At the HISS level, a Si dangling bond (backed by three O) with added O near the interface of SiO2 on Si0.75Ge0.25(001) strained to Si (depth in a-SiO$_2$ = 3.6 Å, relative to interface 2) (remark: one site in one model; the site was built around H, so may be tight; a lower structure may be missing; the passivant also bonds to other atoms; not checked against measurements) shows a defect passivation energy with a reservoir of O$_2$ molecules and a mid-gap Fermi level in Si$_{0.75}$Ge$_{0.25}$ (negative for an exothermic reaction) of -3.28 eV and a passivation reaction energy (negative if exothermic) from H2O, releasing H2 (Fermi level at mid-gap of Si0.75Ge0.25) of -0.52 eV.